Computed values

* ordered ZnSe0.25Te0.75 in No. 215, P at the Se position (PSe), substitution level 1/4: PBEsol (remark: doubtful) substitution energy E_sub 1.38 eV
* stannite CZGeSe, Ir at the Ge position (IrGe), substitution level 1/4: LDA (remark: doubtful: it includes the strain energy of another functional's geometry) substitution energy E_sub 1.83 eV
* Pt3Al in P4/mbm, As substituting for Al, 1 in 8: r2SCAN substitution energy E_sub 2.56 eV
* zinc-blende BP, copper at the boron position, 1 in 27: MS2 (remark: doubtful: it includes the strain energy of another functional's geometry) substitution energy E_sub 3.92 eV
* InGa5N5Sb in No. 156, C at the N position (CN) (site 3 of 5), substitution level 1/15: r2SCAN substitution energy E_sub 2.80 eV
* Y4ScSe4 in I4/m, Lu substituting for Y, 1 in 16: r2SCAN substitution energy E_sub 0.43 eV
* K5PdO2I in No. 123, Ba at the K position (BaK) (14-fold site), substitution level 1/20: LDA (remark: doubtful: it includes the strain energy of another functional's geometry) substitution energy E_sub -0.60 eV
* BaSi4O9 in P-6c2, Sb substituting for Si (6-fold site), 1 in 8: SevenNet-0+D3(BJ) (machine-learned potential) substitution energy E_sub 4.81 eV
* WSnS4 in P-3m1, Se substituting for S (site 3 of 4), 1 in 24: LDA substitution energy E_sub 0.40 eV
* Ni2AlO4 in I41/amd, Zn substituting for Al, 1 in 4: BLYP (remark: doubtful: it includes the strain energy of another functional's geometry) substitution energy E_sub 3.62 eV
* HfPd6Al in No. 123, Ta at the Hf position (TaHf), substitution level 1/4: r2SCAN+D3(BJ)-ATM substitution energy E_sub 1.31 eV
* triclinic niobium trisulphide, Bi at the Nb position (BiNb) (site 1 of 2), substitution level 1/8: OFR2 (remark: doubtful: it includes the strain energy of another functional's geometry) substitution energy E_sub 3.33 eV
* AlN (aluminium nitride) in No. 225, Mo at the Al position (MoAl), substitution level 1/27: HSE06 substitution energy E_sub 4.01 eV
* ordered CsCl0.75Br0.25 in No. 221, Se at the Br position (SeBr), substitution level 1/4: r2SCAN substitution energy E_sub 3.23 eV
* MgCd3Hg2Te6 in No. 5, Al at the Hg position (AlHg) (site 2 of 2), substitution level 1/6: PBEsol (remark: doubtful) substitution energy E_sub 0.17 eV
* 2H-NbS2 in P63/mmc, V substituting for Nb, 1 in 8: PBEsol (remark: doubtful: it includes the strain energy of another functional's geometry) substitution energy E_sub 0.69 eV